compound; symmetry; system; theory; remark; γ_surf [J/m²]
hexagonal AlNbO₃(0001); P6̄m2; -; r2SCAN; may be polar; 1.79
tetragonal LaPtGe(110); I4₁md; -; PBEsol; -; 1.11
Mg2MnN2; C2/m; (010) surface; r2SCAN+rVV10; -; 1.15
monoclinic Cu₇O₈(100); C2/m; -; r2SCAN+U+rVV10; -; 0.39